Calculated properties

Formula & Symmetry & Theory & Result \\
\hline
LaRhH2 & P4/mmm & r2SCAN & 5d-projected electron count per La site in the occupied bands 2.0; occupied La 5d band center relative to the Fermi level -3.24 eV; 4f-projected electron count per La site in the occupied bands 0.2; occupied La 4f band center relative to the Fermi level -2.48 eV; 4d-projected electron count per Rh site in the occupied bands 8.4; occupied Rh 4d band center relative to the Fermi level -2.56 eV \\
Ni3PtSi4 & Pm & r2SCAN & 3d-projected electron count per Ni site in the occupied bands 8.9; occupied Ni 3d band center relative to the Fermi level -3.02 eV; 5d-projected electron count per Pt site in the occupied bands 8.9; occupied Pt 5d band center relative to the Fermi level -5.19 eV; 3p-projected electron count per Si site in the occupied bands 2.9; occupied Si 3p band center relative to the Fermi level -4.86 eV \\
Ca2Pd4AuSb3 & P-4m2 & r2SCAN & 5p-projected electron count per Sb site in the occupied bands 3.8; occupied Sb 5p band center relative to the Fermi level -3.41 eV \\
Rb2PbNpBr8 & P2/m & r²SCAN+U & 5f-projected electron count per Np site in the occupied bands 3.8; VBM-referenced center of mass of the occupied Np 5f partial DOS -1.72 eV; 4p-projected electron count per Br site in the occupied bands 5.4; VBM-referenced center of mass of the occupied Br 4p partial DOS -1.63 eV \\